With RPBE on rescaled r2SCAN geometries, we obtain for an unsupported (100) film with a thickness of 1.23 nm, made of dinickel silicide (Ni₂Si) in Pnma (30 atomic layers, both faces Ni-terminated and cut 0.63 Å above the next Ni layer, 300 K, current along [010]) (remark: not checked against measurements) a ballistic conductance per width of 8.46 G₀/nm, a ballistic conductance per cross-sectional area of 0.521 ×10¹⁵ S/m², a ratio to the bulk's ballistic conductance per area of 0.808 and a ratio to the bulk's conductivity (at the same constant relaxation time) of 0.630.
With r2SCAN+rVV10, we obtain for WF6 adsorbed on AlN(10-10), with one OH on each top Al and one H on each top N (coverage 1.08 per nm², intact) (remark: partly dissociated, with a bond stretched by over 18%; the surface is metastable, as it has a lower form; at best metastable, as a reacted form is lower in r2SCAN+rVV10; a bond of the surface opens) a net Bader charge on the adsorbate of -0.64 e and a vacuum level shift on adsorption of 0.78 eV.
With HSE06, we obtain for Sn_Hf-Liᵢ in monoclinic hafnium(IV) oxide (net spin 1 μB at charge 0 and 0 μB at charge -1, in a metastable form at charge 0) (remark: one charge is never the lowest (negative U)) a transition level above valence band (0/-1) of 4.02 eV and a transition level below conduction band (0/-1) of 1.70 eV.
Calculations on Rh-on-Rh(211) thermal ALD (Rh(C5H4Et)(cod) → O₂) (doses: 10 Pa for 2 s then 100 Pa for 10 s, with 5 s purges, cod: 1,5-cyclooctadiene) with a mean-field microkinetic model on rev-vdW-DF2 (worse than guessing on published processes) (remark: this model missed its lab check; depends on steps whose barriers are unknown; every site acts as a step edge in the model; the precursor already loosens a ligand as it lands; the model has no sink for the precursor's carbon, so any that stays limits growth; crowding rests on a rough rule; saturation is unsure, as dense layers rebuild the surface; self-limited growth) yield a net Rh growth per cycle (200 °C) of 1.7 atoms/nm², a net Rh growth per cycle (300 °C) of 1.7 atoms/nm² and a net Rh growth per cycle (400 °C) of 1.4 atoms/nm².